CuTaWO$_{7}$ in P2$_{1}$ / r2SCAN+rVV10 / mass density 7.64 g/cm³ / decomposition energy (negative if stable) 75 meV atom⁻¹ / cohesive energy per atom 6.21 eV/atom / density of states at the Fermi level 0.08 per eV per atom
Mn$_{3}$BC in Cmcm, double counting: fixed, bands: r2scan, kelvin: 600 / r2SCAN+DMFT at 600 K with a fixed double counting / share of the density of states projected onto magnetic ions at the poorer gap edge in dynamical mean-field theory (0 if there is no gap or a wide band sets it) 0.00 %
TlOsO$_{3}$ in R$\bar{3}$ / r2SCAN+rVV10, by a search for non-collinear orders / net magnetisation with non-collinear spins allowed 0.00 μB per formula unit
WMo$_{6}$Re$_{2}$C$_{9}$ in P321 / r2SCAN meta-GGA / cell volume per atom 10.2 Å^3/atom